[HSE06] germanium vacancy close to the Ge(001)/GeO2 interface, 7.9 Å into the Ge from interface 1, Ge coordination 4 (remark: one site in one model; one charge is only metastable; a nearby site is lower; a lower state of another sort isn't counted; not converged with the cell's size; this method missed its lab check): vertical (Franck–Condon) transition level from charge state -3 to -4, above EV of Ge = 1.09 eV, relaxation energy after the vertical transition from charge -3 to -4 = 0.15 eV, vertical (Franck–Condon) transition level from charge state -4 to -3, above EV of Ge = 0.86 eV, relaxation energy after the vertical transition from charge -4 to -3 = 0.09 eV, ΔQ = (Σ mi ΔR_i²)^½ between charge states -3 and -4 = 2.6 amu^½ Å